r2SCAN meta-GGA run on Ge, substitutional S atom, at the measured lattice, charge 0, atom: Ge with 1 S at 2.38 Å and 3 Ge at 2.45 to 2.47 Å, 2.4 Å from the defect finished: net Bader charge on Ge in the ground state = 0.26 e, Δq_Bader(Ge) relative to the pristine bulk = 0.26 e